First-principles data

Compound	Symmetry	System	Functional	Result
BaGa2As2(010) surface	P2_1/c	film 15.2 angstroms in thickness	GGA-PBE	mean distance to the nearest neighbour 2.646 Å; distance between the film's outermost nuclei 13.68 Å; shortest distance between two atoms 2.321 Å
tetradymite (Bi2Te2S)	-	two-dimensional crystal, 1L	r2SCAN+D3(BJ)	mean distance to the nearest neighbour 3.016 Å; height between the outermost atoms 7.047 Å; lattice constant a 4.244 Å
MgCdZn2O4(010) surface	Amm2	film 11.8 angstroms in thickness	r2SCAN meta-GGA	mean distance to the nearest neighbour 1.946 Å; distance between the film's outermost nuclei 10.66 Å; shortest distance between two atoms 1.886 Å
GdEuO2(11-20) surface	R3m	film 5.7 angstroms in thickness	GGA-PBE	mean distance to the nearest neighbour 2.207 Å; distance between the film's outermost nuclei 3.816 Å; shortest distance between two atoms 2.129 Å
1T-SnSSe	-	two-dimensional crystal, 1L	PBE+D3(BJ)	mean distance to the nearest neighbour 2.638 Å; height between the outermost atoms 3.081 Å; lattice constant a 3.740 Å
Si3C2Ge(100) surface	I-4m2	film 9.8 angstroms in thickness	GGA-PBEsol	mean distance to the nearest neighbour 1.960 Å; distance between the film's outermost nuclei 9.573 Å; shortest distance between two atoms 1.811 Å
PbCdSeTe(11-20) surface	R3m	film 6.4 angstroms in thickness	GGA-PBEsol	mean distance to the nearest neighbour 2.734 Å; distance between the film's outermost nuclei 5.195 Å; shortest distance between two atoms 2.602 Å
BaLa2Cl8(100) surface	C2/m	film 8.4 angstroms in thickness	GGA-PBEsol	mean distance to the nearest neighbour 2.837 Å; distance between the film's outermost nuclei 7.615 Å; shortest distance between two atoms 2.767 Å